Simulation summary

| Compound | Symmetry | Functional | Result |
|---|---|---|---|
| LiBaGaP2 | I-4m2 | DFT-PBEsol | lattice constant a 3.964 Å; lattice constant c 13.04 Å; density 4.471 g/cm³; mean distance to the nearest neighbour 2.631 Å |
| ordered Cd₀.₅Hg₀.₅Se | P3m1, #156 | DFT-PBE | lattice constant a 4.413 Å; lattice constant c 7.202 Å; density 6.439 g/cm³; mean distance to the nearest neighbour 2.698 Å; shortest distance from Se to its first shell of neighbours 2.691 Å; longest distance from Se to its first shell of neighbours 2.718 Å |